DFT results

Crystal	Space group	Theory	Result
CrB-type HfAl	-	phonons alone in r2SCAN, at 300 K	r2SCAN electron mean free path at 300 K 5.6 nm
TlLa5Te8	#82	r2SCAN	hole effective mass in the heaviest direction 11.635 m₀; vertical energy spacing from the valence band edge to the next band below 0.56 eV; n-type Fermi surface complexity factor Nv*K* 0.8
NaScH4	#123	r2SCAN+rVV10	D_calc 1.92 g/cm³; energy relative to competing phases 113 meV atom⁻¹; cohesive energy (E_coh) 2.85 eV atom⁻¹; density of states at the Fermi level 0.08 per eV per atom
Sr7ClF13	#174	r2SCAN	magnetic moment per atom 0.00 μB per atom
Li2HgCl4	#121	r2SCAN+rVV10	V/N 23.6 Å³ per atom
PON	I212121	r2SCAN	D_calc 2.72 g/cm³; cohesive energy (E_coh) 4.96 eV atom⁻¹
Na2AgSb	#63	r2SCAN	optical dielectric constant (AMSET input) 10.4
MoReTe2	#6	r2SCAN+rVV10, from the Fermi surface	mean plasma frequency 1.92 eV